compound & space group & case & method & lowest optical phonon at the zone centre (negative if imaginary) [cm⁻¹] \\
\hline
rhombohedral InNaLi$_{2}$Cl$_{6}$ & No. 146 & - & r²SCAN & 88.67 \\
tetragonal CuAg$_{2}$Mg & No. 139 & +2.4% biaxial (110) strain at constant perpendicular cell length & r²SCAN & 78.97 \\